Au<sub>2</sub>AgInSb (#156)
functional: r2SCAN meta-GGA
density of states within about 0.4 eV of the Fermi energy: 0.364 states/eV per atom

BaCaY4O8 (F-43m)
functional: SCAN0
remark: doubtful: it includes the strain energy of another functional's geometry
mixing energy relative to BaY<sub>2</sub>O<sub>4</sub> and CaY<sub>2</sub>O<sub>4</sub> in the Fd-3m structure: 11.05 meV/atom

TaNi<sub>9</sub>Sb<sub>2</sub> (#123), Ti dopant on a Ta site (Ti<sub>Ta</sub>), 1 in 4
functional: PET-OMat-S (machine-learned potential)
substitution energy E<sub>sub</sub>: -0.65 eV

Cs<sub>2</sub>NiCl<sub>5</sub> (#107), (1 0 0) face, 7.2 Å film
functional: HISS
net magnetic moment μ: 0.12 μB per atom

MnTe<sub>2</sub> (#164), ultrathin sheet, 2 layers
functional: r2SCAN+rVV10
cleavage energy E<sub>cl</sub>: 0.48 J m-2

Zr4NbN5 (R-3m), neutral Zr vacancy (site 2 of 2), 30-atom cell
functional: r2SCAN meta-GGA
mean outward NN displacement Δr around the defect: 0.090 angstrom
maximum change in position of a host atom: 0.100 angstrom

LiF (Fm-3m)
functional: HSE06@PBE
theoretical band gap E<sub>g</sub>: 11.64 eV
experimental value: band gap 13.7 eV (rock salt, mostly low-temperature values)

anatase TiO2 (I41/amd)
functional: HSE06 hybrid DFT
theoretical widest DOS gap near the Fermi level E<sub>F</sub>: 3.713 eV
theoretical highest occupied to lowest unoccupied eigenvalue gap: 3.713 eV
experimental value: band gap 3.2 eV (anatase)